DFT results

PBEsol run on Co4Pt3Ni (Immm) finished: net magnetic moment = 1.1 μB/atom
rev-vdW-DF2 run on AgSn5 (Fmmm) finished: density of states within about 0.4 eV of the Fermi level = 0.438 states/eV per atom
HSE06 run on Ta2AuAl(110) slab (P4/mmm), slab thickness = 6.0 Å (remark: doubtful: it includes the strain energy of another functional's geometry) finished: surface energy = 2.3 J/m2
r2SCAN run on SrCa2LaIr (P4/mmm) finished: formation energy = -0.3 eV/atom
r2SCAN+SOC run on PdAuAg4(100) slab (C2/m), slab thickness = 4.3 Å finished: density of states within about 0.2 eV of the Fermi level = 0.308 states/eV per atom
r2SCAN run on ordered Si0.5Ge0.125Sn0.375 (Cmm2), neutral Sn vacancy (next to 2 Si and 2 Sn), supercell of 32 atoms finished: mean outward shift of the defect site's first shell of neighbours = -0.345 Å, largest shift of a host atom = 0.575 Å
PBEsol run on Mn2Pt5Zn, (100) film, about 8 Å thick ({110} on the underlying cubic axes) finished: work function = 4.7 eV
rVV10 run on cobalt(II) hexafluoroantimonate (P-1), sheet, 2 layers thick finished: net magnetic moment = 0.2 μB/atom
PBEsol run on RbCsAu4As2 (F222) finished: volume = 33 Å³/atom
SOGGA run on Zr5Pb3Se (P63/mcm), neutral interstitial Pb, supercell of 36 atoms finished: density of states within about 0.4 eV of the Fermi level = 0.525 states/eV per atom
HSE06 run on ordered In0.5Ga0.5AlO3(001) slab (C2/c), slab thickness = 5.2 Å finished: calculated band gap = 3.0 eV
r2SCAN+D3(BJ)-ATM run on α-gallium oxide, Ta-for-Ga substitution, on 1 of 16 sublattice sites (remark: doubtful: the moment doesn't fit the electron count, so bands are partly filled on this k-mesh) finished: net spin moment of the cell = 1.485 μB, largest spin moment on one atom = 0.733 μB
SevenNet-0 (machine-learned potential) run on ordered GaP0.2As0.6Sb0.2 (Imm2) (remark: without LO-TO splitting) finished: highest zone-center phonon frequency = 310 cm-1
r2SCAN run on Ta2AlC (R3m), (11-20) surface, 4.6 Å film finished: surface energy = 2.9 J/m2
HSE06 run on Mn4CoAl5 (P4/mmm), (110) surface, 5.8 Å film finished: work function = 4.4 eV
HSE06 run on Sc2PdZn5 (P21/m), neutral Pd vacancy, vs. pure elements, 32 atoms/cell (remark: doubtful: it includes the strain energy of another functional's geometry) finished: formation energy = 1.7 eV
LDA run on Hf3Au2CuAl3(10-10) slab (P-62m), slab thickness = 5.8 Å (remark: doubtful: it includes the strain energy of another functional's geometry) finished: surface energy = 2.4 J/m2
HSE03 run on InBi3Te4(100) slab (I4/mmm), slab thickness = 9.6 Å (remark: doubtful: it includes the strain energy of another functional's geometry) finished: surface energy = 0.2 J/m2
HSE06+D3(BJ) run on NbMo2ReS8 (Pmm2), neutral Mo interstitial, 24-atom cell (remark: doubtful: the cells may differ in a second way, such as a distortion that only some of them made, so their differences needn't come from the stated change) finished: density of states within about 0.4 eV of the Fermi level = 0.199 states/eV per atom
HSE06 run on Y3Ru3Zn8 (C2/m) finished: density of states within about 0.4 eV of the Fermi level = 0.450 states/eV per atom
PBEsol run on ordered Mg0.2Zn0.8 (C2/m) (remark: doubtful) finished: density of states within about 0.4 eV of the Fermi level = 0.303 states/eV per atom
r2SCAN+SOC run on Hf3Zr2Ti2N7(001) slab (C2/m), slab thickness = 13.9 Å finished: surface energy = 2.3 J/m2
HSE06 run on La8Ru3Pt2 (P-1), neutral Ru vacancy (7-fold site), supercell of 26 atoms finished: density of states within about 0.4 eV of the Fermi level = 0.620 states/eV per atom
HSE06+D3(BJ) run on ordered WS1.75Te0.25 (Pm), Br-for-S substitution (site 6 of 7), on 1 of 28 sublattice sites (remark: doubtful: the k-mesh, or the interpolation on it, may be too coarse) finished: calculated widest gap near the Fermi level = 0.992 eV